Simulation summary

Compound & Space group & Case & Method & Remark & Result \\
\hline
AgAlSeS & #24 & - & r²SCAN+rVV10 & - & magnetization M 0.0 Bohr magnetons per atom \\
Ba$_5$Bi$_2$O$_2$ & #62 & - & HSE & - & theoretical min. direct gap 1.49 eV; bandgap calculated with spin–orbit coupling (SOC) 0.98 eV \\
Cr$_2$TiO$_5$ & #63 & - & r²SCAN+U & - & V/N 11 Å³ per atom \\
Ag$_3$InF$_6$ & #14 & - & r²SCAN+rVV10 & - & elastic shear modulus 10 GPa; E-modulus 30 GPa \\
BeSi$_4$O$_9$ & #5 & - & HSE06 with spin-orbit coupling where it matters, at 300 K & - & HSE06 electron DOS mass 0.51 m_0 \\
Os$_4$GeSi$_3$(100) surface & #4 & - & RPBE & - & H adsorption energy (RPBE) -0.35 eV; CH$_3$ adsorption energy (RPBE) 0.59 eV; relative adsorption energy E$_{ad}$(H) − E$_{ad}$(CH$_3$) at the RPBE level -0.94 eV \\
Cs2HgSiTe4 & P-1 & - & r²SCAN+rVV10 & - & ΔH$_f$ -0.7 eV/atom \\
eta2-CuAl & - & slab: large & r²SCAN & - & DFT-r2SCAN adsorption energy of atomic chlorine -1.64 eV \\
La$_2$CuN$_3$ & #71 & - & r²SCAN+rVV10 & - & V/N 15 Å³ per atom \\
W$_2$Fe$_7$Ga$_3$ & #71 & - & r²SCAN & - & magnetization M 0.0 Bohr magnetons per atom \\
orthorhombic CaMnO$_3$ & - & - & r²SCAN & - & crystal density 4.64 g/cc; decomposition energy (negative if stable) 5 meV/atom; crystal binding energy relative to isolated atoms 5.39 eV/atom \\
Mn$_4$VN$_5$ & #194 & neutral N vacancy & r²SCAN & - & change in total supercell magnetisation on introducing a vacancy 0.59 Bohr magnetons \\
Ca$_2$Y$_3$Ge$_3$(11$\bar{2}$2) surface & #193 & - & r²SCAN & - & work function φ 2.8 eV \\
CaMg3O4 & R-3m & - & HSE & - & theoretical min. direct gap 5.98 eV \\
Sr$_4$NiFe$_3$O$_{12}$ & #229 & - & r²SCAN & - & crystal density 5.77 g/cc; crystal binding energy relative to isolated atoms 5.18 eV/atom; DOS(E$_F$) 0.087 per eV per atom \\
Cs$_{17}$Pr$_{18}$AuS$_{36}$ & #156 & - & HSEsol & 4f levels left out & theoretical energy gap 2.8 eV \\
YSc$_3$O$_6$ & #206 & - & HSE & - & V/N 13 Å³ per atom \\
Cd$_2$InGaGe$_2$N$_6$ & #122 & - & r²SCAN & - & ΔH$_f$ -0.2 eV/atom \\
Cu$_3$Ti$_3$O$_8$(100) surface & #212 & - & r²SCAN & - & γ$_{surf}$ 0.7 J/m^2 \\
LiBiO3 & R3c & - & r²SCAN & - & V/N 12 Å³ per atom \\
Zn$_3$BeS$_4$ & #31 & - & r²SCAN+rVV10 & - & theoretical energy gap 3.4 eV \\
TaNbRu$_6$ & #225 & - & r²SCAN & - & V/N 15 Å³ per atom \\
Ba$_{24}$ThZr$_2$RuO$_{32}$ & #123 & - & r²SCAN & - & bulk modulus K 74 GPa \\
ZnSi$_3$C$_2$N$_2$ & #31 & - & r²SCANh & - & V/N 10 Å³ per atom \\
NbGaSi & Fdd2 & - & r²SCAN & - & elastic shear modulus 109 GPa; E-modulus 266 GPa \\
IrGa(10$\bar{1}$) surface & #12 & - & r²SCAN & - & γ$_{surf}$ 1.6 J/m^2 \\
CsRb$_3$V$_4$F$_{12}$ & #229 & - & r²SCAN+U & - & largest site-resolved magnetic moment 2.29 Bohr magnetons; magnetic polarization J 0.00 T; FM stabilisation energy against the most favourable competing order -30 meV per magnetic atom \\
Sr16Ge3As2Te7 & P1 & (21-1) surface & r²SCAN+rVV10 & may be polar & γ$_{surf}$ 0.7 J/m^2 \\
PbZn$_2$GeO$_6$ & #146 & Li substitutional on Zn & the study of a defect (r²SCAN, against HSE06's band edges) & - & dopant defect formation energy with E$_F$ at the centre of the gap 0.94 eV \\
Ac$_3$FeAl$_2$O$_9$ & #164 & - & HSE & - & theoretical energy gap 3.7 eV \\
Cs$_2$K$_2$PdTe$_2$Cl$_2$ & #55 & H interstitial & r²SCAN+rVV10, against HSE06's band edges & - & donor ionization energy ΔE$_D$ from the conduction band edge 0.66 eV; deepest defect transition level, from the nearer of the VBM and CBM 0.66 eV; H⁺ interstitial formation energy at the valence band edge 1.09 eV \\
YAuTe$_2$ & #8 & - & HSE06 with spin-orbit coupling & - & theoretical energy gap 0.5 eV \\